H at the Cu(111)/TaN(0001) coincidence interface with N-terminated WC-type TaN (one solute per 0.66 nm² of interface, lattice-matched at 4:3 surface cells with a 30° twist, mismatch strain of -0.6% and -0.6% taken up by TaN) was studied in DFT-PBEsol (remark: the same calculation in r2SCAN missed its lab check; an idealized interface, with no sites tried inside the TaN; the fracture surfaces are metastable), where its Rice-Wang strengthening energy per solute atom (positive = strengthening, negative = embrittling), solute remaining on the Cu surface equals -0.25 eV. Within DFT-PBEsol, Ca at the Σ9 symmetric tilt boundary with GB plane (114) and tilt axis [1-10] in bcc Mo (A = 0.84 nm² per solute) (remark: only its sign in r2SCAN was checked against measurements) is found to have a solute-induced change in the work of separation per solute atom in the Rice-Wang model, lowest-energy site on either fracture surface (negative = embrittling) of -2.03 eV. B at the Σ19 (331)[1-10] symmetric tilt grain boundary in fcc Cu (one solute atom per 1.11 nm²) was studied in DFT (r2SCAN) (remark: only its sign was checked against measurements), where its solute-induced change in the work of separation per solute atom in the Rice-Wang model, lowest-energy site on either fracture surface (negative = embrittling) equals 0.92 eV and its change in the Griffith work of interfacial separation due to the solute (most stable site on either fracture surface) equals 0.13 J/m^2.